formula	case	theory	remark	calculated band gap [eV]
BaSn3O4	sheet	vdW-DF-cx	doubtful	2.38